[HSE06 at r2SCAN's lattice] ZnTe [F-43m], N on Te's site next to a vacancy of Te, charge +1, Cs symmetry, local vibrational mode: the 2nd highest of 6 found about its light atoms (remark: the structure may be metastable in r2SCAN; further local modes may be missing): harmonic frequency calculated in the 64-atom host supercell with one k-point = 528 cm⁻¹
[rev-vdW-DF2] hydroxylated m-HfO2(-111) with 2.3 terminal and 2.3 bridging OH groups per nm², band of the Zr-O stretch of O bonded to two Hf and Zr (mixed with the skeletal bend at Hf bonded to Cl and six O; one mode per cell) at the reacting site after the step O-H* + ZrCl4 → O-ZrCl3* + HCl, 1.3 nm² cell (remark: such values missed their lab check in r2SCAN+rVV10; the product may have lower forms): wave number (harmonic) = 635 cm⁻¹
[rev-vdW-DF2] bare Ir(111), band of the symmetric C-H stretch of CH2 bonded to two C (2 modes per cell) at the reacting site after the step Ru(EtCp)2 → C14H17Ru* + H* (Ru(EtCp)2 dissociates at a C-H bond of an ethyl's CH3), 1.0 nm² cell (remark: such values missed their lab check in r2SCAN+rVV10; the product may have lower forms): harmonic freq. (intensity-weighted avg.) = 2887 cm⁻¹
[rev-vdW-DF2] amorphous InGaZnO4 with 6.9 OH per nm², band of the O-H stretch of OH bonded to Ga (one mode per cell) at the reacting site before the step O-H* + TiCl4 → O-TiCl3* + HCl, 1.2 nm² cell (remark: such values missed their lab check in r2SCAN+rVV10; one small patch, and a learned potential made the glass): wave number (harmonic) = 3670 cm⁻¹